First-principles data

InSbSe [Cm], two-dimensional structure, thickness 1 layer / r²SCAN+D3(BJ) (remark: doubtful) / VBM depth below vacuum 5.43 eV